DFT results

Calculations on tetragonal Cd2Sn2SeS2Te (space group No. 99) with SevenNet-l3i5 (machine-learned potential) yield an energy of mixing from Cd2Sn2Se3Te and Cd2Sn2S3Te in the P4mm structure of 4.719 meV/atom.